LC-ωPBE gives ZnCoSr2O2Se2 (P3m1, No. 156) (-1.5% [11-20] uniaxial strain, lateral dimensions fixed) (remark: not the ground state) a net magnetization of 0.38 μB per atom.
rev-vdW-DF2 predicts that OsInO4 (P21/c) has a net magnetization of 0.07 μB per atom.
GGA-PBEsol gives CoCu7 (Fm-3m, No. 225) (remark: not the ground state) a net magnetization of 0.12 μB per atom.
HSE gives L12 Mn3Ge (Pm-3m) (+2% biaxial strain in the (001) plane, other dimensions held) a net magnetization of 3.26 μB per atom. In the lab, unstrained Mn3Ge (D0_22, I4/mmm) shows a saturation moment per atom of 0.23 μB (298 K, composition Mn3.4Ge).